Q: What does hybrid DFT (HSE06) give for a •N≡Ga3 dangling bond with an added H, near the interface of HfO₂ on GaN(0001) (1.3 Å from the HfO₂/N-face GaN(000-1) interface (interface 2), on the GaN side) (remark: one site in one model; the defect moves or rebonds away from this site; a lower structure may be missing; not checked against measurements)?
A: The binding energy (positive if bound) relative to interstitial H 5.1 Å into the GaN (Fermi level at the VBM of GaN) is -0.41 eV.